Calculated properties

RPBE predicts that a 2D slab of Cl2InTe2Y (remark: doubtful) has an ionization energy of 5.70 eV.

RPBE gives a 2D slab of Se2Sn an ionization energy of 6.04 eV.

PBEsol predicts that a 2D slab of SSe5W3 (+0.5% biaxial strain in its plane) (remark: doubtful) has an ionization energy of 5.14 eV.

PBEsol gives a 2D slab of AsP an ionization energy of 4.52 eV.